Q: What does LDA give for the (110) surface of MgNi2Al [Fm-3m] (6.2 Å film)?
A: The density of states N(E) averaged over approximately EF ± 0.2 eV is 0.587 states/eV per atom.

Q: What does optB88-vdW give for the (110) surface plane of CrNi4 intermetallic [I4/m] (t_film = 7.8 Å) (remark: doubtful: it includes the strain energy of another functional's geometry)?
A: The E_surf is 3.06 J/m².

Task: estimate the BEEF-vdW result for ScLuCF2 [C2/m] (remark: doubtful).
Answer: hole effective mass (harmonic mean over directions) 1.026 m_e

Task: estimate the mBEEF result for CdSnBi2 intermetallic [I-42d].
Answer: density of states N(E) averaged over approximately EF ± 0.2 eV 0.093 states/eV per atom

Task: estimate the r²SCAN result for the (100) surface plane of WPd3 intermetallic [I4/mmm] (t_film = 3.8 Å).
Answer: mean nearest-neighbor separation 2.577 Å, distance between the top and bottom atomic planes of the slab 2.804 Å and shortest nearest-neighbor distance 2.533 Å

Q: What does r²SCAN give for the (110) surface plane of HfPd2Au intermetallic [P4/mmm] (t_film = 7.3 Å)?
A: The work function Φ is 4.56 eV.

Task: estimate the DD-PBE0 result for a Zn-on-Ga substitution in yttrium gallium aluminum nitride YGaAl2N4 [Pm] (1 of 4 replaced).
Answer: theoretical largest energy gap near the Fermi level 2.359 eV, theoretical highest occupied to lowest unoccupied eigenvalue gap 0.830 eV, total magnetic moment per cell 1 Bohr magnetons and maximum site-projected spin moment 0.221 Bohr magnetons

Q: What does PET-OMat-S (machine-learned potential) give for chalcopyrite-type ZnGeP2?
A: The ΔEf is -0.23 eV/atom.
As measured, it has a formation enthalpy of -96.7 kJ/mol, or -0.251 eV/atom.

Q: What does r²SCAN give for a neutral H interstitial defect in potassium thorium tin selenide K2ThSnSe4 [P2/m] (32 atoms/cell) (remark: doubtful)?
A: The total magnetic moment per cell is 0.490 Bohr magnetons and the maximum site-projected spin moment is 0.053 Bohr magnetons.

Q: What does AM05 give for the palladium copper oxide PdCuO2 [R-3m]?
A: The density of states N(E) averaged over approximately EF ± 0.4 eV is 0.747 states/eV per atom.

Q: What does r2SCAN+SOC give for AgCuZnGeTe4 [I-4]?
A: The density of states N(E) averaged over approximately EF ± 0.4 eV is 0.131 states/eV per atom.

Q: What does r²SCAN give for Sb substituting for Ge (site 2 of 3) in Sn3Ge5 [Fmm2] (1 in 20)?
A: The length of lattice vector a is 8.605 Å, the unit cell dimension b is 8.564 Å, the c-axis length is 12.10 Å, the average distance from the impurity site to the 4 nearest atoms is 2.777 Å and the atomic volume change ΔΩ/Ω0 is 2.215 %.

Q: What does r2SCAN+rVV10 give for a neutral vacancy on the Rh sublattice in RhLi2O2F [P-3m1] (54 atoms/cell)?
A: The total magnetic moment per cell is 3 Bohr magnetons and the maximum site-projected spin moment is 0.261 Bohr magnetons.

Task: estimate the HSE06 result for the HgCd4SeTe4(100) surface [Imm2] (t_film = 6.8 Å).
Answer: ionization potential (IP) 5.74 eV

Q: What does PBEsol give for ZrAu2Ga intermetallic [Fm-3m] (remark: doubtful)?
A: The density of states N(E) averaged over approximately EF ± 0.2 eV is 0.369 states/eV per atom and the mean Fermi velocity ⟨vF⟩ is 7.103 10⁵ m/s.

Task: estimate the LDA result for a neutral vacancy on the vanadium sublattice (next to 8 V) in V3Mo intermetallic [Fm-3m] (32-site supercell, μ_V at the V-rich limit) (remark: doubtful: it includes the strain energy of another functional's geometry).
Answer: E_f 3.14 eV